Calculated properties

[r2SCAN] Ti4AgSe8 in R-3m: shear modulus = 15.8 GPa, Young's modulus = 41.7 GPa, Poisson ratio = 0.32, density = 5.06 g/cm³, hydrostatic bulk modulus = 33.5 GPa, universal anisotropy index = 8.7
[r2SCAN] SrCu2SiS4 in I222: energy above hull = 39 meV/atom, cohesive energy = 4.28 eV/atom, density = 3.80 g/cm³; vs measured: SrCu2SiS4 (trigonal): density = 3.825 g/cm³ (from X-ray cell)